DFT results

Within r2SCAN meta-GGA, an O vacancy with one H 2.9 Å away (charge 0; as H on metal; the missing O was bonded to 2 In, 1 Ga and 1 Zn; the metals nearest to the vacant site are Ga at 1.6 Å, In at 2.2 Å, In at 2.3 Å, Zn at 2.4 Å and Ga at 3.2 Å) in amorphous oxide with a metal composition of In:Ga:Zn = 3:1:1 (remark: not checked against measurements; a learned potential made the glass; the structure isn't a minimum in HSE06; it may ionize in a larger cell; this form is never the stable one in HSE06) is found to have a standard deviation of the full EPR spectrum due to In, Ga and H hyperfine splittings of 100.6 mT, a standard deviation σ of the entire In, Ga and H hyperfine pattern in ESR after removing the nucleus with the largest contribution of 15.3 mT and an effective fraction of the ~170-atom cell over which the spin is delocalised (participation ratio) of 0.034.
Within LAK on r²SCAN geometries, an O vacancy holding one H (charge 0; as H on metal; the missing O was bonded to 1 In and 2 Ga; nearest metals Ga at 1.7 Å, Ga at 1.9 Å, In at 2.4 Å, Ga at 3.4 Å and Zn at 3.5 Å) in amorphous oxide with a metal composition of In:Ga:Zn = 1:4:1 (remark: not checked against measurements; a learned potential made the glass; it may ionize in a larger cell; this form is never the stable one in HSE06) is found to have a standard deviation of the full EPR spectrum due to In, Ga and H hyperfine splittings of 131.7 mT, a standard deviation σ of the entire In, Ga and H hyperfine pattern in ESR after removing the nucleus with the largest contribution of 39.4 mT and an effective fraction of the ~170-atom cell over which the spin is delocalised (participation ratio) of 0.025.
An O vacancy with one H 2.7 Å away (charge 0; as H on metal; the missing O was bonded to 2 In and 1 Zn; the metals nearest to the vacant site are In at 1.7 Å, Zn at 2.1 Å, In at 2.2 Å, In at 3.1 Å and Zn at 3.7 Å) in amorphous In-Zn oxide (In:Zn = 1:1) was studied in LAK on r²SCAN geometries (remark: not checked against measurements; a learned potential made the glass; this form is never the stable one in HSE06), where its standard deviation of the full EPR spectrum due to In, Ga and H hyperfine splittings equals 248.8 mT, its standard deviation σ of the entire In, Ga and H hyperfine pattern in ESR after removing the nucleus with the largest contribution equals 7.4 mT and its effective fraction of the ~160-atom cell over which the spin is delocalised (participation ratio) equals 0.042.
An O vacancy holding one H (charge 0; as H on metal; the missing O was bonded to 1 In, 1 Ga and 1 Zn; nearest metals Ga at 2.0 Å, In at 2.1 Å, Zn at 2.5 Å, Zn at 3.3 Å and Zn at 3.7 Å) in amorphous In-Ga-Zn oxide (In:Ga:Zn = 5:1:6) was studied in LAK on r²SCAN geometries (remark: not checked against measurements; a learned potential made the glass; it may ionize in a larger cell; this form is never the stable one in HSE06), where its standard deviation of the full EPR spectrum due to In, Ga and H hyperfine splittings equals 559.8 mT, its standard deviation σ of the entire In, Ga and H hyperfine pattern in ESR after removing the nucleus with the largest contribution equals 10.7 mT and its effective fraction of the ~160-atom cell over which the spin is delocalised (participation ratio) equals 0.036.
An O vacancy with one H 2.7 Å away (charge 0; as H on metal; the missing O was bonded to 1 In, 1 Ga and 2 Zn; the metals nearest to the vacant site are Ga at 1.7 Å, In at 2.0 Å, Zn at 2.8 Å, Zn at 3.0 Å and Zn at 3.0 Å) in amorphous In-Ga-Zn oxide (In:Ga:Zn = 3:1:2) was studied in HSE06 on r²SCAN geometries (remark: not checked against measurements; a learned potential made the glass; it may ionize in a larger cell; this form is never the stable one in HSE06), where its standard deviation of the full EPR spectrum due to In, Ga and H hyperfine splittings equals 91.6 mT, its standard deviation σ of the entire In, Ga and H hyperfine pattern in ESR after removing the nucleus with the largest contribution equals 53.0 mT and its effective fraction of the ~170-atom cell over which the spin is delocalised (participation ratio) equals 0.038.
An O vacancy holding one H (charge 0; as H on metal; the missing O was bonded to 2 Ga and 1 Zn; nearest metals Ga at 1.9 Å, Ga at 2.1 Å, Zn at 2.5 Å, Zn at 2.8 Å and Zn at 2.8 Å) in amorphous Ga-Zn oxide (Ga:Zn = 1:5) was studied in HSE06 on r²SCAN geometries (remark: not checked against measurements; a learned potential made the glass; it may ionize in a larger cell; this form is never the stable one in HSE06), where its standard deviation of the full EPR spectrum due to In, Ga and H hyperfine splittings equals 0.4 mT, its standard deviation σ of the entire In, Ga and H hyperfine pattern in ESR after removing the nucleus with the largest contribution equals 0.3 mT and its effective fraction of the ~150-atom cell over which the spin is delocalised (participation ratio) equals 0.044.
An O vacancy holding one H (charge 0; with one electron trapped on metals) in a-InGaZnO₄ at a low density of 5.24 g/cm³ was studied in LAK on r²SCAN geometries (remark: not checked against measurements; a learned potential made the glass; such forms are almost never the stable ones; some sites may ionize in a larger cell; some sites aren't minima in HSE06; some sites have a separate and much higher structure than the next lower charge's), where its rms width of the whole ESR spectrum from In, Ga and H hyperfine splittings (mean of 29 sites) equals 344.6 mT, its lowest root-mean-square width of the overall ESR hyperfine envelope from In, Ga and H nuclei among 29 sites equals 41.3 mT, its square root of the second central moment of the full In, Ga and H EPR hyperfine pattern, maximum over 29 sites equals 759.1 mT and its standard deviation (1σ) across 29 sites of the overall rms ESR linewidth from In, Ga and H hyperfine coupling equals 257.7 mT.
Within r2SCAN meta-GGA, an O vacancy holding one H (charge 0; with one electron trapped on metals) in amorphous Ga-Zn oxide (Ga:Zn = 5:1) (remark: not checked against measurements; a learned potential made the glass; such forms are almost never the stable ones; some sites may ionize in a larger cell; some sites aren't minima in HSE06) is found to have an rms width of the whole ESR spectrum from In, Ga and H hyperfine splittings (mean of 32 sites) of 96.3 mT, a lowest root-mean-square width of the overall ESR hyperfine envelope from In, Ga and H nuclei among 32 sites of 43.8 mT, a square root of the second central moment of the full In, Ga and H EPR hyperfine pattern, maximum over 32 sites of 191.3 mT and a standard deviation (1σ) across 32 sites of the overall rms ESR linewidth from In, Ga and H hyperfine coupling of 41.0 mT.
An O vacancy holding one H (charge 0; as H on metal; the missing O was bonded to 4 Ga; nearest metals Ga at 1.9 Å, Ga at 2.1 Å, Ga at 2.5 Å, Ga at 2.5 Å and Ga at 2.6 Å) in amorphous In-Ga oxide (In:Ga = 1:5) was studied in HSE06 on r²SCAN geometries (remark: not checked against measurements; a learned potential made the glass; it may ionize in a larger cell; this form is never the stable one in HSE06), where its standard deviation of the full EPR spectrum due to In, Ga and H hyperfine splittings equals 106.0 mT, its standard deviation σ of the entire In, Ga and H hyperfine pattern in ESR after removing the nucleus with the largest contribution equals 20.8 mT and its effective fraction of the ~180-atom cell over which the spin is delocalised (participation ratio) equals 0.025.
An O vacancy holding one H (charge 0; as H on metal; the missing O was bonded to 3 Ga; nearest metals Ga at 1.9 Å, Ga at 2.1 Å, Ga at 2.1 Å, Ga at 3.1 Å and Ga at 3.6 Å) in non-crystalline Ga₂O₃ was studied in HSE06 on r²SCAN geometries (remark: not checked against measurements; a learned potential made the glass; this form is never the stable one in HSE06), where its standard deviation of the full EPR spectrum due to In, Ga and H hyperfine splittings equals 179.7 mT, its standard deviation σ of the entire In, Ga and H hyperfine pattern in ESR after removing the nucleus with the largest contribution equals 13.6 mT and its effective fraction of the ~180-atom cell over which the spin is delocalised (participation ratio) equals 0.021.
An O vacancy holding one H (charge 0; as H on metal; the missing O was bonded to 2 Ga and 1 Zn; nearest metals Ga at 1.7 Å, Ga at 1.9 Å, Zn at 2.6 Å, Ga at 3.0 Å and Ga at 3.2 Å) in amorphous In-Ga-Zn oxide (In:Ga:Zn = 1:2:1) was studied in LAK on r²SCAN geometries (remark: not checked against measurements; a learned potential made the glass; it may ionize in a larger cell; this form is never the stable one in HSE06), where its standard deviation of the full EPR spectrum due to In, Ga and H hyperfine splittings equals 151.3 mT, its standard deviation σ of the entire In, Ga and H hyperfine pattern in ESR after removing the nucleus with the largest contribution equals 29.6 mT and its effective fraction of the ~170-atom cell over which the spin is delocalised (participation ratio) equals 0.033.
An O vacancy holding one H (charge 0; as H on metal; the missing O was bonded to 3 In and 1 Zn; nearest metals Zn at 2.3 Å, In at 2.3 Å, In at 2.3 Å, In at 2.6 Å and In at 3.0 Å) in amorphous In-Ga-Zn oxide (In:Ga:Zn = 1:3:6) was studied in HSE06 on r²SCAN geometries (remark: not checked against measurements; a learned potential made the glass; it may ionize in a larger cell; this form is never the stable one in HSE06), where its standard deviation of the full EPR spectrum due to In, Ga and H hyperfine splittings equals 564.2 mT, its standard deviation σ of the entire In, Ga and H hyperfine pattern in ESR after removing the nucleus with the largest contribution equals 46.1 mT and its effective fraction of the ~150-atom cell over which the spin is delocalised (participation ratio) equals 0.045.